According to PBE, Heusler AlZrCu2 (wavelength: 633, thickness: 10) has an a* (+ red, − green) of 7, a colour coordinate b* of -2, a chroma C* of 7, a total solar absorptance of a smooth, flat surface of 48 %, a light transmittance τv for a 10-nm-thick layer of 34 % and a photon-energy span of the hyperbolic band of 0.00 eV.
According to PBEsol, Li6NiZn2Si3 (lithium nickel zinc silicide) (Imm2, no. 44) (wavelength: 555, thickness: 10) has an a* (+ red, − green) of -9, a colour coordinate b* of -13, a chroma C* of 16, a total solar absorptance of a smooth, flat surface of 44 %, a visible light transmittance of a film 10 nm thick of 38 % and a photon-energy span of the hyperbolic band of 0.00 eV.
At the r2SCAN level, LiSbTe (F-43m, no. 216) (wavelength: 250, thickness: 10) shows an a* (+ red, − green) of 0.00, a colour coordinate b* of 1, a chroma C* of 1, a total solar absorptance of a smooth, flat surface of 4 %, a light transmittance τv for a 10-nm-thick layer of 39 % and a photon-energy span of the hyperbolic band of 0.00 eV.
At the r2SCAN level, Li12Cu5Cl9 (Amm2) (wavelength: 729, thickness: 10) shows an a* (+ red, − green) of 2, a colour coordinate b* of 27, a chroma C* of 27, a total solar absorptance of a smooth, flat surface of 58 %, a visible light transmittance of a film 10 nm thick of 62 % and a photon-energy span of the hyperbolic band of 1.44 eV.
At the r2SCAN level, BaSrCu2Si2 (barium strontium copper silicide) (P-3m1, no. 164) (wavelength: 633, thickness: 10) shows an a* (+ red, − green) of -6, a colour coordinate b* of 17, a chroma C* of 18, a total solar absorptance of a smooth, flat surface of 42 %, a visible light transmittance of a film 10 nm thick of 49 % and a photon-energy span of the hyperbolic band of 0.20 eV.